DFT results

1. m-HfO2, complex formed by a vacancy on the O sublattice and a substitutional N impurity at the O site: HSE06 (remark: shallow levels aren't counted) lowest stable charge state -2 e